Calculated properties

Al5NP3As(100) in #44 (5.6 Å thin film) was studied in DFT-LDA, where its E_vac − E_F equals 5.2 eV.

Within r2SCAN meta-GGA, Ti2Ni(010) in #63 (8.6 Å thin film) is found to have an E_vac − E_F of 3.6 eV.

MgTaIr2(110) in #123 (4.2 Å thin film) was studied in DFT (PBEsol), where its E_vac − E_F equals 4.4 eV.

An atomically thin sheet of MnCoS2 in #115 (3L) was studied in r²SCAN+rVV10, where its E_vac − E_F equals 5.0 eV.

Within HSE06 hybrid DFT, a (11-20) slab of SrAgCu (around 11 angstroms thick, outermost silver swapped out for palladium) is found to have an E_vac − E_F of 3.1 eV.

Within r2SCAN meta-GGA, a (110) slab of BaZn (ca. 11 Å thick) is found to have an E_vac − E_F of 2.4 eV.

MnFe2Ni3(100) in #129 (5.2 Å thin film) was studied in r2SCAN meta-GGA, where its E_vac − E_F equals 4.5 eV.

The (0001) surface of RhZn2Ga in P63/mmc (15.8 Å film) was studied in optB88-vdW, where its E_vac − E_F equals 4.4 eV.

Within r2SCAN meta-GGA, VIr2Zn(110) in #123 (5.9 Å thin film) is found to have an E_vac − E_F of 5.0 eV.

Au3Sb2(10-11) in #164 (9.5 Å thin film) was studied in HSE06 hybrid DFT, where its E_vac − E_F equals 4.4 eV.

Within r²SCAN+D3(BJ)-ATM+SOC, the (111) surface of Ca2Rh in Fm-3m (15.7 Å film) is found to have an E_vac − E_F of 2.6 eV.

The (0001) surface of Pd3In in P63/mmc (20.4 Å film) was studied in HISS, where its E_vac − E_F equals 4.8 eV.

ScZrPSe(11-20) in #160 (5.5 Å thin film) was studied in r²SCAN+rVV10, where its E_vac − E_F equals 3.6 eV.

Within HSE06 hybrid DFT, SrNiSi3(100) in #107 (10.4 Å thin film) is found to have an E_vac − E_F of 3.7 eV.

Within r²SCAN+rVV10+SOC, ZrBi(001) in #198 (11.5 Å thin film) is found to have an E_vac − E_F of 4.0 eV.

Within rMGGAC, a (111) slab of Hf3Si (around 7 angstroms thick, outermost hafnium swapped out for niobium) is found to have an E_vac − E_F of 4.4 eV.

Within HSE06 hybrid DFT, TiRuSi(100) in #62 (12.1 Å thin film) is found to have an E_vac − E_F of 4.6 eV.

Within DFT (PBEsol), HfTa2Ge2(100) in #127 (10.4 Å thin film) is found to have an E_vac − E_F of 4.4 eV.

The (001) surface of NbCoGe in Pnma (7.1 Å film) was studied in r2SCAN meta-GGA, where its E_vac − E_F equals 4.1 eV.

Zr2V3Pt(10-10) in #194 (13.2 Å thin film) was studied in r2SCAN meta-GGA, where its E_vac − E_F equals 3.6 eV.

Within vdW-DF3-opt2, In2Au2Sn(10-10) in #164 (11.9 Å thin film) is found to have an E_vac − E_F of 4.4 eV.

Within DFT (PBEsol), Pd3Au4Cu(010) in #12 (8.0 Å thin film) is found to have an E_vac − E_F of 5.4 eV.

Within r²SCAN+SOC, the (100) surface of PdZn3 in I4/mmm (5.5 Å film) is found to have an E_vac − E_F of 4.4 eV.

Sc2Mn2Ga2C(010) in #12 (4.9 Å thin film) was studied in HSE06 hybrid DFT, where its E_vac − E_F equals 3.6 eV.

The (100) surface of Ta3W2Mo3 in Immm (8.0 Å film) was studied in BLYP, where its E_vac − E_F equals 3.1 eV.

NaCl-type NpN(001) (14.4 Å thin film) was studied in DFT-LDA, where its E_vac − E_F equals 2.9 eV.

Within HSEsol, a (110) slab of MgYAuAg (around 7 angstroms thick, outermost silver swapped out for mercury) is found to have an E_vac − E_F of 3.6 eV.

TaNb2Al(110) in #123 (11.9 Å thin film) was studied in HSE06 hybrid DFT, where its E_vac − E_F equals 4.8 eV.

TiGa(001) in #141 (4.8 Å thin film) was studied in DFT (PBEsol), where its E_vac − E_F equals 4.1 eV.

RhAg2Zn5(100) in #139 (9.8 Å thin film) was studied in r2SCAN meta-GGA, where its E_vac − E_F equals 4.4 eV.

A (100) slab of SrAuP (ca. 8 Å thick, in the ordered crystal's own setting) was studied in r2SCAN meta-GGA, where its E_vac − E_F equals 3.3 eV.

Ca5Mg4Y(110) in #123 (5.5 Å thin film) was studied in r2SCAN meta-GGA, where its E_vac − E_F equals 2.8 eV.